| Crystal | Symmetry | Functional | Remark | ΔH_mix relative to Ag4TeSe (P4mm) and Au4TeSe (P4mm) [meV/atom] |
|---|---|---|---|---|
| Ag2Au2TeSe | No. 35 | optB88-vdW | doubtful: the cell and its end members may not have kept one structure | -36.27 |
| Ag3AuTeSe | No. 8 | r2SCAN+rVV10 | doubtful: it includes the strain energy of another functional's geometry | -19.54 |